Simulation summary

BEEF-vdW on rev-vdW-DF2 geometries predicts that an ordered monolayer of the carboxylic acid C7H5F9O2 (R-COOH → RCOO* + ½ H2, R = 1H,1H,2H,2H-perfluorohexyl) on bare Ni(111) substrate (packing density 3.21 molecules/nm², 1 per supercell) (remark: not checked against measurements; uncertain by about 0.2 μB) has a coating-induced spin moment change of the ferromagnetic slab of 0.2 μB per molecule.